LDA run on Ba in Fm-3m, (111) surface, 10.7 Å film (remark: doubtful) finished: N(E) within ~0.2 eV of EF = 1.752 states/eV per atom
GGA-PBE run on platinum digermanide in Pnnm, no. 58 finished: N(E) within ~0.2 eV of EF = 0.384 states/eV per atom
GGA-PBEsol run on L12 FePd3, (111) slab, film 8.8 angstroms in thickness finished: N(E) within ~0.2 eV of EF = 0.874 states/eV per atom, spin polarisation in the vicinity of the Fermi level = -47.88 %, largest local spin magnetic moment μ_spin = 3.262 μB
r²SCAN run on Bi2Pt2ScLu in R3m, no. 160, (11-20) slab, film 7.0 angstroms in thickness (remark: doubtful) finished: N(E) within ~0.2 eV of EF = 0.195 states/eV per atom
GGA-PBEsol run on PtNiZn2 in Pmmm, (110) surface, 4.3 Å film (remark: doubtful) finished: N(E) within ~0.2 eV of EF = 0.443 states/eV per atom
r²SCAN run on Nb2LiO5 in Pmmn, no. 59, (010) slab, film 12.1 angstroms in thickness finished: N(E) within ~0.2 eV of EF = 0.226 states/eV per atom
GGA-PBEsol run on In2Pd, slab cut parallel to the (010) plane, film thickness ca. 7 Å, Miller indices {100} in the underlying tetragonal lattice, Au substitution at the outermost In positions (remark: doubtful) finished: N(E) within ~0.2 eV of EF = 0.450 states/eV per atom
rVV10 run on Ru3W in P63/mmc, no. 194 finished: N(E) within ~0.2 eV of EF = 1.033 states/eV per atom
GGA-PBEsol run on PtAu, slab cut parallel to the (110) plane, ≈8 Å thick, Au → Al substitution at the outermost Au sites finished: N(E) within ~0.2 eV of EF = 0.427 states/eV per atom
r²SCAN run on Ni2Pd in P-3m1, no. 164, (10-10) slab, film 4.6 angstroms in thickness finished: N(E) within ~0.2 eV of EF = 0.956 states/eV per atom, spin polarisation in the vicinity of the Fermi level = -67.95 %, largest local spin magnetic moment μ_spin = 1.018 μB
RPBE run on HfTiCu2Ge2 in I4mm, (100) surface, 5.5 Å film finished: N(E) within ~0.2 eV of EF = 0.779 states/eV per atom
r²SCAN+D3(BJ) run on MoWTe4 in Pmn21, no. 31, two-dimensional structure, 1 layer thick finished: N(E) within ~0.2 eV of EF = 0.133 states/eV per atom
PBE+D3 run on SiC in P63/mmc, (10-10) surface, 9.9 Å film finished: N(E) within ~0.2 eV of EF = 0.432 states/eV per atom
r²SCAN run on SnCuAg2 in Pmn21, no. 31 finished: N(E) within ~0.2 eV of EF = 0.255 states/eV per atom
GGA-PBEsol run on ZrHfC2 in P4/mmm, no. 123, (110) slab, film 7.0 angstroms in thickness finished: N(E) within ~0.2 eV of EF = 0.184 states/eV per atom
GGA-PBEsol run on TiNbCN in P3m1, (11-20) surface, 4.4 Å film finished: N(E) within ~0.2 eV of EF = 0.782 states/eV per atom
GGA-PBEsol run on PtCu5 in P-3m1 finished: N(E) within ~0.2 eV of EF = 0.332 states/eV per atom
r²SCAN+rVV10 run on NbTaPdS6 in Cm, no. 8, two-dimensional structure, 1 layer thick finished: N(E) within ~0.2 eV of EF = 0.130 states/eV per atom
LDA run on nickel monoaluminide, slab cut parallel to the (110) plane, ≈8-Å-thick layer finished: N(E) within ~0.2 eV of EF = 0.517 states/eV per atom
r²SCAN run on Bi2Nb3Ti3 in R32, no. 155 finished: N(E) within ~0.2 eV of EF = 1.219 states/eV per atom
WC run on calcium monosilicide, slab cut parallel to the (001) plane, ≈8 Å thick, Ca → Sr substitution at the outermost Ca sites finished: N(E) within ~0.2 eV of EF = 0.482 states/eV per atom
GGA-PBE run on Au2In3Sn in R3m finished: N(E) within ~0.2 eV of EF = 0.389 states/eV per atom
GGA-PBEsol run on actinium dihydride in Fm-3m, no. 225, (111) slab, film 6.7 angstroms in thickness (remark: doubtful) finished: N(E) within ~0.2 eV of EF = 0.598 states/eV per atom
r²SCAN run on hexagonal close-packed lutetium, (0001) slab, film 10.9 angstroms in thickness finished: N(E) within ~0.2 eV of EF = 2.298 states/eV per atom